Simulation summary

CHF3 adsorbed on bare Ir(111), coverage 0.98 per nm², intact by r2SCAN+rVV10 → shortest non-bonded adsorbate F to surface Ir distance 3.17 Å, largest Δd(C-F) on adsorption -0.005 Å, largest Δd(C-H) on adsorption 0.003 Å